Computed values

gas-phase dissociative ionization e⁻ + NEt → H2CN + CH3⁺ + 2 e⁻, parent molecule: ethylnitrene; PBE0-D3(BJ)//ωB97X-D3(BJ) (remark: not checked against measurements); thermodynamic threshold (T = 0 K) 11.07 eV
amorphous SiO<sub>2</sub> surface model (OH coverage = 4.1 nm⁻²), band of the bend of OH bonded to Si (mixed with the Si-O stretch of OH bonded to Si; motion of the slab's own bonds; the higher in wavenumber of 2 such; one mode per cell) at the reacting site before the step O-H* + Si(nPr)Cl3 → O-Si(nPr)Cl2* + HCl, 1.5 nm² cell; r2SCAN+rVV10 (remark: one small patch, and a learned potential made the glass; less sure, as it couples to atoms that were held); portion of the band attributable to the stated motion 61 %
adsorbate-free Mo (110) facet, C atom (bonded to H and 2 C, and to 3 Mo of the surface; one of 2 alike) of intact adsorbed RuCp2, coverage 0.89 per nm²; PBEsol ΔSCF on r2SCAN+rVV10 geometries (remark: not checked against measurements; partly dissociated, with a bond stretched by over 18%); C 1s core-level shift (CLS) referenced to C with one H, 2 C and one Ru as neighbors in the free ruthenocene molecule, with the adsorbate-free substrate's work function added -0.73 eV
amorphous TiO<sub>2</sub> film surface with an areal OH density of 4.1/nm², reaction O-H* + HfCl4 → O-HfCl3* + HCl at a full inhibitor layer of 3-hexyne (bound by hexyne + H* → C6H11*; 2.7 per nm²), 1.46 nm² cell, gas at 10 Pa; transition-state theory on rev-vdW-DF2//r2SCAN+rVV10 (remark: not checked against measurements; a higher saddle may lie on the way; an unconfirmed saddle; one patch of a glass that a learned potential made; the rate leaves out the wait in a deeper state, so may be far too fast; the separated products may be too high; with estimated vibrations); log10 of the site-normalised net rate (s⁻¹) at 150 °C, parallel reactions not considered 1.4; log10 of the site-normalised net rate (s⁻¹) at 250 °C, parallel reactions not considered 3.8; log10 of the site-normalised net rate (s⁻¹) at 350 °C, parallel reactions not considered 4.0
amorphous Ta<sub>2</sub>O<sub>5</sub> film surface with an areal OH density of 4.7/nm², reaction MoCl5 → MoCl4* + Cl* at a full inhibitor layer of (dimethylamino)trimethylsilane (bound by SiMe3(NMe2) + H* → SiC3H9* + C2H7N; 3.9 per nm²), 1.27 nm² cell; rev-vdW-DF2//r2SCAN+rVV10 (remark: not checked against measurements; from a constrained structure, not a true saddle; includes a rearrangement of the surface; one patch of a glass that a learned potential made; the slab has a lower form); transition-state energy relative to the separated reactants 2.86 eV; activation barrier relative to the adsorbed state 3.35 eV
amorphous InGaZnO4 (cooled at 3 K/ps), O atom (bonded to 1 In and 1 Ga; 3.28 Å from the defect) at an O vacancy (charge 0; the missing O was bonded to 1 In, 1 Ga and 2 Zn; nearest metals Ga at 1.7 Å, Zn at 1.7 Å, In at 2.6 Å, Zn at 2.8 Å and Ga at 3.7 Å); HSE06 on r2SCAN geometries (remark: such values missed their lab check; a learned potential made the glass); ¹⁷O NMR quadrupolar coupling parameter C_Q 5.31 MHz
the gas-phase dissociative electron attachment e⁻ + LaCl3(C2H4) → LaCl2(C2H4) + Cl⁻; B2GP-PLYP-D3(BJ)//ωB97X-D3(BJ) (remark: not checked against measurements); thermodynamic threshold (T = 0 K) 1.32 eV
amorphous Ga-Zn-O with Ga:Zn = 2:1, O atom (bonded to 3 Zn; 3.16 Å from the defect) at interstitial H (charge -1; as H on metal; nearest metals Zn at 1.6 Å, Zn at 1.7 Å, Zn at 2.4 Å, Zn at 2.8 Å and Ga at 3.5 Å); DFT (r2SCAN) (remark: such values missed their lab check; a learned potential made the glass; usually not the lowest form at this charge; includes a lasting rearrangement of the glass); ¹⁷O NMR quadrupolar coupling parameter C_Q 4.60 MHz; quadrupolar asymmetry parameter η<sub>Q</sub> 0.23
normal spinel Al<sub>2</sub>MgO<sub>4</sub>, substitutional carbon impurity at the aluminum site; hybrid DFT (HSE06) (remark: this method missed its lab check on levels); PL band width W(300 K) for hole capture by the 0 state 1.09 eV
substitutional Ta at a top-layer Si site of the Si-terminated tetragonal MoSi<sub>2</sub>(112) surface; r2SCAN+rVV10 on rescaled rev-vdW-DF2 geometries (remark: the same calculation in rev-vdW-DF2 missed its lab check on pure metals); substitution energy E<sub>sub</sub> (Ta on the Si site, elemental solid reference states) 1.47 eV; energy of the impurity at this site relative to the same kind of site 4.4 Å deep (negative means more stable here) -0.21 eV
CH<sub>3</sub>CH(CH<sub>2</sub>)CH<sub>3</sub> ligand loss from Al(CH<sub>3</sub>CH(CH<sub>2</sub>)CH<sub>3</sub>)Br<sub>2</sub>* to give AlBr<sub>2</sub>* and CH<sub>3</sub>CH(CH<sub>2</sub>)CH<sub>3</sub>* on aluminum-terminated γ-TiAl(110); harmonic transition-state theory on rev-vdW-DF2 (remark: this method missed its lab check on barriers; the saddle has no imaginary mode on a rigid slab); log10 of the rate constant of the forward reaction in s⁻¹ at 200 °C 8.7; log10 of the rate constant of the forward reaction in s⁻¹ at 300 °C 9.3; log10 of the rate constant of the forward reaction in s⁻¹ at 400 °C 9.7; log10 of the reverse rate constant in s⁻¹ at 300 °C, per site at unit coverages 11.2; log10 of the reaction probability per gas-surface collision at 300 °C 0.0
gaseous RuO2I2, name: diiododioxoruthenium; ωB97M-V without VV10//ωB97X-D3(BJ); dipole moment 0.52 D
[In(HSO<sub>4</sub>)(H<sub>2</sub>O)<sub>5</sub>]2+ = [In(SO<sub>4</sub>)(H<sub>2</sub>O)<sub>5</sub>]+ + H+ (aqueous), ligand, in any protonation state: sulfate; ωB97M-V/SMD//B3LYP-D4 with 12 explicit outer waters (remark: this method missed its lab check; the method's mean absolute error on like measurements is 1.6 log units); pKa (25 °C) -4.5; Δ<sub>r</sub>G⦵(25 °C) -25.5 kJ/mol
cyclo[CCHCHCHCH] adsorbed on Rh(211); rev-vdW-DF2; shortest C–Rh bond length between adsorbate and surface 1.97 Å; longest C-C bond length in the adsorbate 1.47 Å; longest C–H bond in the adsorbed species 1.10 Å
C interstitial solute at the 70° (10 -6 -4 1)/(8 -6 -2 -9) asymmetric GB in hcp-Ru, site ranked 9 of 94 from the most stable by a learned potential, 0.99 solute atoms per nm²; PBEsol + Landauer transport (remark: the same calculation in r2SCAN missed its lab check on pure metals' clean boundaries); solute-induced increase in specific grain boundary resistance 0.012 fΩ m²; area-specific resistance 0.774 fΩ m²; mean electron reflection probability for incidence from the (10 -6 -4 1) grain 52.0 %; mean electron reflection probability for incidence from the (8 -6 -2 -9) grain 57.8 %; area-normalized Landauer conductance 0.7088 ×10¹⁵ S/m²
HfSi<sub>2</sub> (#63), substitutional chlorine impurity at the silicon site, the 4c Si site whose nearest neighbor is Si at 2.39 Å; DFT (PBEsol) (remark: not checked against measurements); formation energy relative to the most stable Cl site in the extreme Hf-rich limit, where a native defect has zero formation energy 0.00 eV; formation energy relative to the most stable Cl site in the extreme Si-rich limit, where a native defect has zero formation energy 0.00 eV; E<sub>f</sub> − E<sub>f</sub>,min for Cl sites at mid-range chemical potentials 0.00 eV